Calculated properties

With PBEsol on HSE06 geometries, we obtain for interstitial H (charge 0; spin moment 1 μB; 1.0 Å into the amorphous SiO2 from the interface at the C face (000-1) of 4H-SiC; nearest its centre are H at 0.0 Å, O at 1.0 Å and O at 1.7 Å) in a stack of nitrided SiO2 on the polar faces of 4H-SiC (remark: atoms' shifts narrowly missed their lab check; one small model of the interface; the H stays a proton, with its electrons on the stack's own atoms) an initial-state O 1s binding energy shift due to the defect, for a single atom 1.0 Å from the defect centre of -0.71 eV, an initial-state O 1s binding energy shift due to the defect, for a single atom 1.7 Å from the defect centre of 0.56 eV, an initial-state Si 2p binding energy shift due to the defect, for a single atom 2.3 Å from the defect centre of -0.51 eV, an initial-state Si 2p binding energy shift due to the defect, for a single atom 2.5 Å from the defect centre of 0.27 eV, an initial-state C 1s binding energy shift due to the defect, for a single atom 2.6 Å from the defect centre of -1.64 eV and an initial-state O 1s binding energy shift due to the defect, for a single atom 2.6 Å from the defect centre of 0.29 eV. Calculations on interstitial H (charge +1; 1.5 Å into the amorphous Al2O3 from the interface; nearest its centre are H at 0.0 Å, O at 1.0 Å and O at 1.8 Å) in a stack of orthorhombic Hf0.5Zr0.5O2(100) on amorphous Al2O3 with PBEsol on HSE06 geometries (remark: atoms' shifts narrowly missed their lab check; one small model of the interface; the alloy is an ordered stand-in) yield an initial-state O 1s binding energy shift due to the defect, for a single atom 2.7 Å from the defect centre of 0.27 eV, an initial-state Al 2p binding energy shift due to the defect, for a single atom 2.8 Å from the defect centre of 0.32 eV, an initial-state O 1s binding energy shift due to the defect, for a single atom 2.8 Å from the defect centre of 0.08 eV, an initial-state O 1s binding energy shift due to the defect, for a single atom 2.9 Å from the defect centre of 0.16 eV, an initial-state Al 2p binding energy shift due to the defect, for a single atom 3.0 Å from the defect centre of 0.34 eV and an average initial-state O 1s BE shift due to the defect for 2 atoms 3.1 Å from its center of 0.25 eV. With PBEsol on HSE06 geometries, we obtain for interstitial H (charge -1; 0.4 Å into the amorphous SiO2 from the interface; nearest its centre are H at 0.0 Å, Si at 1.6 Å and Zr at 2.1 Å) in a stack of o-phase Hf₀.₅Zr₀.₅O₂(100) on an amorphous SiO₂ layer (remark: atoms' shifts narrowly missed their lab check; one small model of the interface; the alloy is an ordered stand-in) an initial-state O 1s binding energy shift due to the defect, for a single atom 2.8 Å from the defect centre of -0.30 eV, an initial-state Hf 4f binding energy shift due to the defect, for a single atom 2.9 Å from the defect centre of -0.18 eV, an initial-state O 1s binding energy shift due to the defect, for a single atom 3.2 Å from the defect centre of -0.17 eV, a defect-induced chemical shift of the oxygen 1s binding energy (initial state, one atom, lower-valued of 2 environments at 3.3 Å from the defect centre) of -0.76 eV, a defect-induced O 1s XPS binding energy shift in the initial-state approximation for the one atom of the higher-valued of 2 types located 3.3 Å from the center of the defect of -0.30 eV and a defect-induced chemical shift of the silicon 2p binding energy (initial state, one atom, lower-valued of 2 environments at 3.6 Å from the defect centre) of -0.47 eV. Calculations on an O vacancy (charge 0; 1.5 Å into the monoclinic HfO2 from the interface; nearest its centre are Hf at 2.0 Å, Hf at 2.1 Å and Hf at 2.3 Å) in a stack of monoclinic HfO₂(001) film on an amorphous SiO₂ substrate with PBEsol on HSE06 geometries (remark: atoms' shifts narrowly missed their lab check; one small model of the interface) yield an initial-state O 1s binding energy shift due to the defect, for a single atom 3.6 Å from the defect centre of 0.01 eV and an initial-state Hf 4f binding energy shift due to the defect, for a single atom 3.9 Å from the defect centre of 0.01 eV. With PBEsol on HSE06 geometries, we obtain for an O vacancy with added 2 H (charge +4; 1.1 Å into the amorphous Al2O3 from the interface; nearest its centre are O at 1.2 Å, Al at 1.5 Å and H at 1.8 Å) in a stack of non-crystalline Al₂O₃ layer over a non-crystalline InGa₃Zn₂O₈ underlayer (remark: atoms' shifts narrowly missed their lab check; one small model of the interface; includes a wider rearrangement of the stack; atoms move off their sites; the passivant doesn't stay bonded at the defect) a defect-induced O 1s XPS binding energy shift in the initial-state approximation for the one atom of the higher-valued of 2 types located 4.8 Å from the center of the defect of 1.21 eV and an initial-state Al 2p binding energy shift due to the defect, for a single atom 4.8 Å from the defect centre of 1.27 eV. With PBEsol on r²SCAN geometries, we obtain for H on O's site (2.6 Å into the amorphous HfO2 from the electrode's outer plane; nearest its centre are H at 0.0 Å, O at 1.0 Å and O at 1.9 Å) in a stack of a-HfO₂ between two TiN(001) contacts (5.2 extra O/nm²) (remark: atoms' shifts narrowly missed their lab check; one small model of the interface; the stack has a lower, rebuilt form; atoms move off their sites) an initial-state O 1s binding energy shift due to the defect, for a single atom 1.0 Å from the defect centre of 0.94 eV, an initial-state O 1s binding energy shift due to the defect, for a single atom 1.9 Å from the defect centre of 0.27 eV, an initial-state O 1s binding energy shift due to the defect, for a single atom 2.6 Å from the defect centre of 0.12 eV, a defect-induced chemical shift of the hafnium 4f binding energy (initial state, one atom, lower-valued of 2 environments at 2.7 Å from the defect centre) of 0.09 eV, a defect-induced Hf 4f XPS binding energy shift in the initial-state approximation for the one atom of the higher-valued of 2 types located 2.7 Å from the center of the defect of 0.23 eV and an initial-state Ti 2p binding energy shift due to the defect, for a single atom 2.7 Å from the defect centre of 0.07 eV. With PBEsol on HSE06 geometries, we obtain for an O dangling bond (backed by one Si) (charge -1; 5.5 Å into the amorphous SiO2 from the interface; nearest its centre are O at 0.0 Å, Si at 1.5 Å and O at 2.7 Å) in a stack of SiO2 on Si(001) (model 3) (remark: atoms' shifts narrowly missed their lab check; one small model of the interface) a defect-induced chemical shift of the oxygen 1s binding energy (initial state, one atom, lower-valued of 2 environments at 3.1 Å from the defect centre) of -1.04 eV, a defect-induced O 1s XPS binding energy shift in the initial-state approximation for the one atom of the higher-valued of 2 types located 3.1 Å from the center of the defect of -0.86 eV, an initial-state Si 2p binding energy shift due to the defect, for a single atom 3.4 Å from the defect centre of -1.03 eV, a defect-induced chemical shift of the silicon 2p binding energy (initial state, one atom, lower-valued of 2 environments at 3.5 Å from the defect centre) of -0.98 eV, a defect-induced Si 2p XPS binding energy shift in the initial-state approximation for the one atom of the higher-valued of 2 types located 3.5 Å from the center of the defect of -0.83 eV and an initial-state O 1s binding energy shift due to the defect, for a single atom 3.6 Å from the defect centre of -0.76 eV. Calculations on interstitial H (charge +1; at the interface; nearest its centre are H at 0.0 Å, O at 1.0 Å and O at 2.2 Å) in a stack of amorphous ZrO2 on amorphous Al2O3 with PBEsol on HSE06 geometries (remark: atoms' shifts narrowly missed their lab check; one small model of the interface) yield an initial-state O 1s binding energy shift due to the defect, for a single atom 3.1 Å from the defect centre of 0.17 eV, an initial-state Zr 3d binding energy shift due to the defect, for a single atom 3.2 Å from the defect centre of 0.19 eV and an initial-state O 1s binding energy shift due to the defect, for a single atom 3.4 Å from the defect centre of 0.20 eV. Calculations on an O vacancy (charge 0; 4.2 Å into the amorphous HfO2 from the interface; nearest its centre are Hf at 2.0 Å, Hf at 2.1 Å and Hf at 2.3 Å) in a stack of HfO₂ on (001)-oriented Si with PBEsol on HSE06 geometries (remark: atoms' shifts narrowly missed their lab check; one small model of the interface) yield an initial-state O 1s binding energy shift due to the defect, for a single atom 2.9 Å from the defect centre of 0.15 eV, an initial-state O 1s binding energy shift due to the defect, for a single atom 3.0 Å from the defect centre of 0.09 eV, a defect-induced chemical shift of the oxygen 1s binding energy (initial state, one atom, lower-valued of 2 environments at 3.1 Å from the defect centre) of 0.03 eV, a defect-induced O 1s core-level binding energy shift (initial-state approximation, mean of 2 atoms at 3.1 Å from the defect centre, higher-valued of 2 groups there) of 0.10 eV, an initial-state Hf 4f binding energy shift due to the defect, for a single atom 3.3 Å from the defect centre of -0.03 eV and an initial-state Hf 4f binding energy shift due to the defect, for a single atom 3.5 Å from the defect centre of 0.04 eV. Calculations on an O vacancy (charge +2; 3.9 Å into the amorphous Al2O3 from the interface at the N face (000-1) of Al0.25Ga0.75N; nearest its centre are O at 1.1 Å, Al at 1.9 Å and O at 2.0 Å) in a stack of (0001) Al₀.₂₅Ga₀.₇₅N capped with Al₂O₃ with PBEsol on HSE06 geometries (remark: atoms' shifts narrowly missed their lab check; one small model of the interface; the glass has partly ordered; includes a wider rearrangement of the stack; atoms move off their sites) yield an initial-state O 1s binding energy shift due to the defect, for a single atom 1.1 Å from the defect centre of 1.12 eV, an initial-state Al 2p binding energy shift due to the defect, for a single atom 1.9 Å from the defect centre of 0.52 eV, an initial-state O 1s binding energy shift due to the defect, for a single atom 2.0 Å from the defect centre of 0.25 eV, a defect-induced chemical shift of the aluminum 2p binding energy (initial state, one atom, lower-valued of 2 environments at 2.2 Å from the defect centre) of 0.30 eV, a defect-induced Al 2p XPS binding energy shift in the initial-state approximation for the one atom of the higher-valued of 2 types located 2.2 Å from the center of the defect of 0.78 eV and an initial-state Al 2p binding energy shift due to the defect, for a single atom 2.4 Å from the defect centre of 0.54 eV. Calculations on an O vacancy (charge 0; 1.6 Å into the amorphous In3GaZn2O8 from the interface; nearest its centre are Zn at 1.9 Å, In at 2.2 Å and In at 2.2 Å) in a stack of amorphous HfO2 on amorphous In3GaZn2O8 with PBEsol on HSE06 geometries (remark: atoms' shifts narrowly missed their lab check; one small model of the interface) yield a defect-induced O 1s XPS binding energy shift in the initial-state approximation for the one atom of the higher-valued of 2 types located 2.6 Å from the center of the defect of 0.56 eV, a defect-induced chemical shift of the oxygen 1s binding energy (initial state, one atom, lower-valued of 2 environments at 2.7 Å from the defect centre) of 0.08 eV, a defect-induced O 1s XPS binding energy shift in the initial-state approximation for the one atom of the higher-valued of 2 types located 2.7 Å from the center of the defect of 0.40 eV, a defect-induced chemical shift of the oxygen 1s binding energy (initial state, one atom, lower-valued of 2 environments at 3.0 Å from the defect centre) of 0.23 eV, a defect-induced O 1s XPS binding energy shift in the initial-state approximation for the one atom of the higher-valued of 2 types located 3.0 Å from the center of the defect of 0.31 eV and an initial-state In 3d binding energy shift due to the defect, for a single atom 3.0 Å from the defect centre of 0.09 eV. With PBEsol on r²SCAN geometries, we obtain for Cl on O's site (1.5 Å into the orthorhombic Hf0.5Zr0.5O2 from the electrode's outer plane that the polarization points towards; nearest its centre are Cl at 0.0 Å, W at 2.4 Å and Zr at 2.5 Å) in a stack of orthorhombic Hf₀.₅Zr₀.₅O₂ sandwiched between W(001) electrodes with 6.0 additional O atoms/nm² (remark: atoms' shifts narrowly missed their lab check; one small model of the interface; the stack has a lower, rebuilt form; includes a wider rearrangement of the stack) an initial-state O 1s binding energy shift due to the defect, for a single atom 2.9 Å from the defect centre of -0.12 eV, an initial-state Zr 3d binding energy shift due to the defect, for a single atom 3.2 Å from the defect centre of 0.38 eV, an initial-state W 4f binding energy shift due to the defect, for a single atom 3.3 Å from the defect centre of 0.27 eV, a defect-induced chemical shift of the oxygen 1s binding energy (initial state, one atom, lower-valued of 2 environments at 3.4 Å from the defect centre) of 0.05 eV, a defect-induced O 1s XPS binding energy shift in the initial-state approximation for the one atom of the higher-valued of 2 types located 3.4 Å from the center of the defect of 0.27 eV and an initial-state W 4f binding energy shift due to the defect, for a single atom 3.4 Å from the defect centre of 0.29 eV.